Simulation summary

quartz (SiO2) [P3221, no. 154], sulfur dopant on an oxygen site paired with an aluminum dopant on a silicon site, charge 0, spin 1/2, about C1 symmetry, nucleus: S with 1 Si at 2.12 Å and 1 Al at 2.33 Å, part of the defect and with the most spin
functional: DD-PBE0 on HSE06 geometries
³³S quadrupolar coupling constant CQ: -40.2 MHz
atomic spin population (Voronoi partitioning): 0.872 electrons

baddeleyite-type HfO2, silicon dopant on a hafnium site paired with a sulfur dopant on an oxygen site, charge -1, spin 1/2, on the O site with 4 Hf at a mean 2.20 Å, about C1 symmetry, nucleus: S with 1 Si at 2.26 Å and 3 Hf at 2.46 to 2.50 Å, part of the defect, 2.26 Å from the atom with the most spin
functional: DD-PBE0 on HSE06 geometries
remark: this charge is never the stable one
³³S quadrupolar coupling constant CQ: -13.0 MHz
atomic spin population (Voronoi partitioning): 0.142 electrons

4H-SiC, vacancy on the silicon sublattice paired with a sulfur dopant on a carbon site, 4H polytype, charge +1, spin 3/2, on the hexagonal site of Si and the quasi-cubic site of C, about Cs symmetry, nucleus: S with 3 Si at 2.19 to 2.20 Å, part of the defect, 3.01 Å from the atom with the most spin
functional: PBEsol on HSE06 geometries
remark: a state with opposed spins is lower; the ground state is unsure
³³S quadrupolar coupling constant CQ: 5.89 MHz
atomic spin population (Voronoi partitioning): 0.120 electrons

C [Fd-3m], S on C's site next to S on C's site, charge -1, spin 1/2, about Cs symmetry, nucleus: S with 5 C at 1.79 to 1.92 Å and 1 S at 2.35 Å, part of the defect, 2.35 Å from the atom with the most spin
functional: PBEsol on HSE06 geometries
³³S quadrupolar coupling constant CQ: 14.5 MHz
atomic spin population (Voronoi partitioning): 0.026 electrons

HfZrO4 [Pc, no. 7], sulfur dopant on an oxygen site, polar orthorhombic phase, Hf and Zr in alternate (001) planes, charge -1, spin 1/2, on the O site with 1 Hf and 2 Zr at a mean 2.11 Å, about C1 symmetry, nucleus: S with 2 Zr at 2.37 to 2.41 Å, 2 Hf at 2.47 to 3.00 Å and 2 O at 2.62 to 2.72 Å, part of the defect, 2.37 Å from the atom with the most spin
functional: DD-PBE0 on HSE06 geometries
³³S quadrupolar coupling constant CQ: -7.42 MHz
atomic spin population (Voronoi partitioning): 0.012 electrons

diamond cubic Si [Fd-3m, no. 227], substitutional zinc atom paired with a substitutional sulfur atom, charge +1, spin 1/2, about Cs symmetry, nucleus: S with 3 Si at 2.34 to 2.35 Å and 1 Zn at 2.59 Å, part of the defect, 4.03 Å from the atom with the most spin
functional: r²SCAN on HSE06 geometries
remark: probably depends on the cell's size
³³S quadrupolar coupling constant CQ: 16.9 MHz
atomic spin population (Voronoi partitioning): 0.006 electrons

wurtzite GaN [P63mc, no. 186], sulfur dopant on a nitrogen site paired with an iron dopant on a gallium site, charge +1, spin 5/2, about C3v symmetry, nucleus: S with 3 Ga at 2.26 Å and 1 Fe at 2.29 Å, part of the defect, 2.29 Å from the atom with the most spin
functional: PBEsol on HSE06 geometries
³³S quadrupolar coupling constant CQ: 1.19 MHz
atomic spin population (Voronoi partitioning): 0.151 electrons

zinc-blende InP [F-43m], O on P's site next to S on P's site, charge +1, spin 1/2, about Cs symmetry, nucleus: S with 4 In at 2.63 to 2.72 Å, part of the defect, 2.72 Å from the atom with the most spin
functional: DFT-HSE06
remark: this charge is never the stable one
³³S quadrupolar coupling constant CQ: 2.59 MHz
η: 0.76
atomic spin population (Voronoi partitioning): 0.029 electrons
PAW-sphere s spin population of the atom: 0.004 electrons
p-orbital spin population in the atom's PAW sphere: 0.012 electrons
d contribution to the site's PAW-sphere spin magnetisation: 0.001 electrons